TaCo3 (space group R-3m), at 5 GPa by DFT-PBE → calculated band gap 0.0 eV
rhombohedral BaTiO3, under biaxial strain of +3% in the (0001) plane, other dimensions fixed by GLLB-SC → calculated band gap 4.8 eV [observed: unstrained BaTiO3 (tetragonal, P4mm): band gap = 3.2 eV (approximate)]
ordered Sn0.4Si0.6C (space group Cm), under uniaxial strain of -2.4% in the [010] direction by DFT-PBE → calculated band gap 0.8 eV
wadsleyite (Mg2SiO4) by HSE06@PBE → calculated band gap 6.6 eV [observed: Mg2SiO4 (forsterite, Pnma): band gap = 8.7 eV (300 K, normal-incidence specular reflectance)]
Hf2ZrS5Se (space group P3m1), biaxially strained by -0.75% in the (0001) plane by DFT (LDA) → calculated band gap 0.3 eV
GeSn3Si2N8 (space group C2), +1.5% biaxial strain in the (001) plane, other dimensions held by DFT-PBEsol → calculated band gap 0.9 eV
ordered AlSe0.75S0.25 (space group P3m1) by DFT (LDA) → calculated band gap 1.1 eV
ordered Mg0.5Zn0.5WO4 (space group P2), under biaxial strain of +2% in the (001) plane, other dimensions fixed by PBE0@PBE → calculated band gap 5.5 eV